the reaction Mo((CH3)3CN)2* → Mo((CH3)3CN)* + (CH3)3CN* on Si-terminated Mo5Si3(110) / harmonic transition-state theory on optB88-vdW//rev-vdW-DF2 (remark: the same calculation in rev-vdW-DF2 missed its lab check on barriers; no saddle, as the path falls straight to the products) / log10 k_fwd (s⁻¹) at 200 °C: 11.6 / log10 k_fwd (s⁻¹) at 300 °C: 11.7 / log10 k_fwd (s⁻¹) at 400 °C: 11.8 / base-10 logarithm of the per-site reverse rate constant in s⁻¹ at 300 °C and unit coverages: 10.2
α-cristobalite SiO2(101) with 4.9 single silanols per nm², reaction O-Y(C5H5)2* + O3 → O-Y(C5H5)(C5H5O3)* (oxidant's insertion; following O-H* + YCp3 → O-Y(C5H5)2* + CpH; the grafted Y is bonded to one O and one OH of the surface), 1.63 nm² cell / rev-vdW-DF2//r²SCAN+rVV10 (remark: not checked against measurements) / E_ads before reaction (negative = bound): -0.61 eV / reaction energy with the separated reactants as the zero of energy, to the product: -0.96 eV
bilayer of GaSe-type GaInS2 (S-In-Ga-S from the bottom) on HfSe2 in AbC BaaB stacking, sites lettered from the bottom, anions in capitals, strained to a common lattice / r²SCAN+rVV10 (remark: not checked against measurements) / energy relative to AbC AccA stacking: 11.90 meV per unit cell / van der Waals gap (distance between facing atomic planes): 3.171 Å / out-of-plane potential difference (top minus bottom, in vacuum): 324.7 mV / rigid-layer shear mode frequency: 11.5 cm^-1 / LB mode frequency (rigid-layer approximation): 26.4 cm^-1 / interlayer charge transfer (electrons moved from the lower to the upper layer): 1.75 ×10¹² cm⁻²
bare GaP(110), neutral Ge atom on Ga's site, 1.25 nm² cell / r²SCAN+rVV10 (remark: this method missed its lab check) / E_seg (layer 6 → top layer), negative if favorable: -1.01 eV / E_seg (layer 6 → layer 2), negative if favorable: -0.41 eV / E_seg (layer 6 → layer 3), negative if favorable: -0.30 eV / ΔE_seg (L6 → L4), <0 favourable: -0.18 eV
one extra water molecule, undissociated or as two hydroxyl groups, in amorphous Ga-Zn oxide with Ga:Zn = 1:2 / r2SCAN meta-GGA (remark: a learned potential made the glass; not checked against measurements, and a related check on crystals missed) / standard deviation over sites beside voids of the energy of two hydroxyls relative to the undissociated molecule: 0.24 eV
HfZrO4 (HZO) (space group Pc, monoclinic), W–H defect pair (W_Hf–H_i), net spin 2 μB at charge -1 and 1 μB at charge -2, in a metastable form at charge -1 / HSE06 hybrid DFT (remark: such barriers missed their lab check, and real ones can be far lower) / classical electron capture barrier at charge -1 from the configuration coordinate diagram: 0.00 eV / Marcus barrier for conduction-band electron capture by the -1 charge state: 0.00 eV
Co substituting for Si at the (011) twin boundary in MnP-type NiSi, 3.01 solute atoms per nm² / PBEsol + Landauer transport (remark: the same calculation in r2SCAN missed its lab check on pure metals' clean boundaries; the solute hardly binds there; the solute's site lies off the boundary plane; what a magnetic solute adds depends strongly on the functional; may not be converged) / spin-up channel area-specific resistance: 5.71 fΩ m² / RA_↓: 4.84 fΩ m²
gas-phase dissociative ionization e⁻ + MgCp(OSiMe3) → MgCp + OSiMe3⁺ (rearranged) + 2 e⁻ / ωB97M-V//ωB97X-D3(BJ) (remark: not checked against measurements) / thermochemical threshold Eth(0 K): 11.00 eV
gallium vacancy near the heterointerface of pseudomorphic Al0.5Ga0.5N grown on GaN(0001), 6.2 Å into the GaN from interface 1, the Ga face, (0001), of GaN against Al0.5Ga0.5N, at a site bonded to 4 N / TASK (remark: one site in one model; one charge is only metastable; the defect moves or rebonds away from this site; a broken-symmetry spin state; the same calculation in HSE06 missed its lab check) / ε(+2/+1) − E_VBM, GaN: -0.31 eV
a shorted capacitor of wurtzite Al0.67Sc0.33N (0001) between VN(001) electrodes, 8 cation planes thick, ordered alloy with zigzag chains of the rarer cation, rock-salt VN strained to fit the film, abrupt single-domain model, planes counted from the interface that the polarization points away from / r²SCAN+rVV10 (remark: not checked against measurements) / average cation Bader charge in cation layer 7: 2.23 e / average cation Bader charge in cation layer 8: 2.20 e
C2/m β-Ga2O3 with 1.67% Pb substitution on the Ga sublattice (6.3×10²⁰ dopants/cm³), periodic array of neutral dopants, site beside 6 O, at the undoped r2SCAN lattice, site symmetry m, no spin-orbit coupling / LAK on r²SCAN geometries (remark: not checked against measurements; another form is close in energy, and other methods may prefer it) / calculated mean position of the majority-spin Pb s level in the band gap with respect to the valence band top: 2.16 eV / calculated bottom of the Pb s in-gap level in the majority-spin channel, referenced to the valence band maximum: 2.06 eV / calculated top of the majority-spin-channel Pb s defect band in the gap, referenced to the VBM: 2.18 eV / occupancy of the majority-spin in-gap Pb s level: 100 % / majority-spin Pb s gap-level weight on Pb: 38 %
substitutional In on an Al site near the amorphous Al2O3/amorphous InGa3Zn2O8 interface, 2.3 Å into the amorphous Al2O3 from interface 2, at a site bonded to 4 O / HSE06 hybrid DFT (remark: one site in one model; a metastable level; involves a charge at which the stack's own anions bond to each other; this method missed its lab check; includes rebonding) / total mass-weighted displacement, +2/+1: 9.1 amu^½ Å
Ni2Al3 (space group P-3m1), Sc migration by the vacancy mechanism, on Al's site, paired with a vacancy of Al / r2SCAN meta-GGA (remark: not checked against measurements; the host rearranges differently round the pair and the lone vacancy; in the lowest pair an atom of Ni has filled the Al vacancy and left its own site empty) / solute–vacancy binding energy (positive = attractive): 0.79 eV
the gas-phase dissociative ionization e⁻ + CrCp(CO)2(NO) → CrCp(CO)2 + NO⁺ + 2 e⁻ / B2GP-PLYP-D3(BJ)//ωB97X-D3(BJ) (remark: not checked against measurements; the double hybrid and the other functionals disagree; spin-contaminated) / thermochemical threshold Eth(0 K): 13.91 eV
product complex of the gas-phase protolysis WH2Cp2 + PH3 → WH2(PH2)Cp + CpH, singlet / PW6B95-D3(BJ)//ωB97X-D3(BJ) (remark: not checked against measurements) / H − H(separated reactants) at 298 K: 39.5 kJ/mol
amorphous In-Ga oxide (In:Ga = 1:2), O atom (bonded to 1 In and 2 Ga at 1.82 to 2.12 Å), defect-free, quenched sample 8 / r²SCAN with semicore states (remark: such values missed their lab check; a learned potential made the glass) / ¹⁷O quadrupolar coupling constant C_Q: 5.01 MHz
monoclinic zirconia (space group P21/c, monoclinic), Ba substituting for Zr (BaZr), net spin 1 μB at charge -1 and 0 μB at charge -2 / HISS (remark: one charge is never the lowest (negative U); the host also self-traps holes; such barriers missed their lab check, and real ones can be far lower) / Marcus barrier for hole capture in charge state -2: 0.02 eV
(V_O + F) near the interface of cation-terminated In0.5Ga0.5As(001) with overlying Al2O3, 0.1 Å into the In0.5Ga0.5As from interface 1, the upper cation-terminated (001) face of In0.5Ga0.5As against Al2O3 / HSE06 hybrid DFT (remark: one site in one model) / net spin magnetic moment in charge state +1: 0.00 μ_B / d(F–Al), shortest bond of the F atom, q = +1: 1.758 Å / atomic charge of F in the intrinsic atomic orbital basis, charge state +1: -0.52 e
3C-silicon carbide, Sn substituting for C (SnC), charge +3, 3 unpaired electrons / r²SCAN + T-matrix (remark: not checked against measurements; the defect's scattering is probably a little low; a charged defect's resonance can depend on the cell's size; leaves out scattering by the defect's spin or reorientation) / lowest resonance frequency of phonon scattering from scattering phase shifts, sharp and broad resonances alike: 3.2 THz
a 3-atom Re cluster on bare monoclinic HfO2(-111), lowest flat-lying form / r²SCAN+rVV10 (remark: the flat form isn't level) / shortest Re-Re internuclear distance in the cluster: 2.22 Å / closest contact with a surface O atom: 2.00 Å / Bader charge transfer from the cluster to the support (positive when the cluster loses electrons): 0.38 e / μ_spin(cluster), Hirshfeld: 0.8 μ_B / adhesion energy relative to the free cluster frozen in its supported geometry (positive = bound): 6.66 eV
bare GaN(10-10) surface, band of the antisymmetric Ga-N stretch of N bonded to three Ga and Si (mixed with the Ga-N stretch of N bonded to two C and Ga; the lower in wavenumber of 2 such; one mode per cell) at the reacting site after the step SiMe3(NMe2) → SiMe3* + NMe2*, 1.0 nm² cell / rev-vdW-DF2 (remark: the product may have lower forms) / ⟨d⟩ of the stretching bonds: 2.019 Å
Ge(100)-(2×1) + 1 Cl per dimer atom + 18.8 O/nm², reaction H2O(g) → O(surface) + H2(g), 1.28 nm² cell / r²SCAN+rVV10 (remark: this method missed its lab check on metals; a rebuilt layer, which a real surface needn't reach) / mean reaction energy between zero coverage and this coverage: -0.07 eV
cubic Zn7MgSe8 (space group F-43m, cubic), Sb substituting for Zn (SbZn), an ordered alloy, on the 4b site with 4 Se neighbours at a mean 2.47 Å / HSE06 hybrid DFT (remark: a charge may not be stable) / q_min (lowest stable charge state): -1 e
Si(001)–Si4O5N2 interface, O atom (bonded to 2 Si at 1.68 Å with an angle of 145°; 3.7 Å from the defect's centre; 2.7 Å into the amorphous Si4O5N2 from the other interface) at interstitial H (charge +1; 4.9 Å into the amorphous Si4O5N2 from the interface) in a stack / PBEsol ΔSCF on HSE06 geometries (remark: atoms' shifts narrowly missed their lab check; one small model of the interface) / O 1s core-level shift with respect to the mean binding energy in the interior of a-Si4O5N2 without the defect: 0.57 eV / initial-state term of the O 1s XPS chemical shift, measured from the mean peak position within the amorphous Si4O5N2 layer of the model without the defect: 0.93 eV / final-state contribution to the O 1s core-level shift relative to the mean line inside defect-free amorphous Si4O5N2: -0.36 eV